DFT results

Formula	Case	Theory	Remark	Result
pristine Ir(111) surface	reaction Ni(CO)4 → Ni(CO)3* + CO* (dissociative adsorption), A = 1.02 nm² per surface cell	r²SCAN+rVV10	-	transition-state Bader charge of the reacting Ni atom 0.51 e; transition-state Bader charge of the reacting C atom 0.99 e
NiSi(010) without adsorbates, in the Pnma convention that takes b as the shortest axis	reaction HfCl4 → HfCl3* + Cl* (with further changes of bonds), A = 1.13 nm² per cell	r²SCAN+rVV10	the slab has a lower form	transition-state Bader charge of the reacting Ni atom -0.68 e; transition-state Bader charge of the reacting Si atom 0.85 e; transition-state Bader charge of the reacting Hf atom 2.14 e; transition-state Bader charge of the reacting Cl atom -0.78 e
NiAl(110) with 1.1 F per nm² on its terrace	etch step *Ni + *F → NiF(g) (the Ni is an adatom, and takes F from the terrace), surface area of 0.92 nm² per cell	r²SCAN+rVV10	-	transition-state Bader charge of the reacting Ni atom -0.23 e; transition-state Bader charge of the reacting F atom -0.90 e